DFT results

With PBEsol, we obtain for Mo₃VN₄ in P3̄m1, no. 164 ((0001) plane strained biaxially by -1%) an electronic density of states near the Fermi level (within about 0.2 eV) of 0.403 states/eV per atom, a strain energy Es of 4.758 meV per atom and an average in-plane stress (σxx + σyy)/2 (tensile > 0) of -7.817 GPa.

Calculations on α-Ga₂O₃ (under biaxial strain of +2.4% in the (0001) plane, other dimensions fixed) with HSE06@PBE yield a computed band gap of 3.88 eV. Experimentally, unstrained Ga2O3 (α, corundum, R-3c) has a band gap of 5.1 eV.

Calculations on AlGaNa₂O₄ in Pc, no. 7 with r2SCAN yield an orientationally averaged effective hole mass (harmonic average) of 3.140 m₀.

With PBE+D3(BJ), we obtain for MoReS3Se in P3m1 (-3% uniaxial strain along [1-100]) a lattice constant a of 3.070 angstrom, a cell parameter along the c axis of 12.47 angstrom, a mass density of 7.343 g/cm³, a mean NN distance of 2.401 angstrom, a shortest Re–neighbor distance in the first coordination shell of 2.351 angstrom and a longest Re bond length in the first coordination shell of 2.595 angstrom.

Calculations on BiCu₄LiO₄ in C2, no. 5 with MACE-MPA-0 (machine-learned potential) yield a volume per atom of 14.2 Å³ per atom.

Calculations on NbTi₄N₅ in C2/m, no. 12 ((100) plane strained biaxially by +2.25%) with WC yield an electronic density of states near the Fermi level (within about 0.2 eV) of 0.453 states/eV per atom.

With LAK, we obtain for BaCaZr2O6 in P4/mmm (remark: doubtful) an orientationally averaged effective hole mass (harmonic average) of 1.328 m₀.

Calculations on SnCs₂GeBr₆ in P4/mmm, no. 123 with PET-MAD-S 1.6 (machine-learned potential) yield a formation energy per atom of -1.41 eV/atom.

Calculations on BN in P-6m2 (+2% biaxial strain in the (0001) plane) with LDA yield a min. optical phonon freq. at Γ (imag. as negative) of 45.01 1/cm.

Calculations on TaNbC in P3m1 with PET-OMAD-S (machine-learned potential) yield a min. optical phonon freq. at Γ (imag. as negative) of 140.9 1/cm.

With PBEsol, we obtain for CdZn4S4Se in R3m an orientationally averaged effective hole mass (harmonic average) of 0.327 m₀.

Calculations on LaPbAgTeO₆ in F4̄3m, no. 216 with MACE-MPA-0 (machine-learned potential) yield a formation energy per atom of -1.51 eV/atom.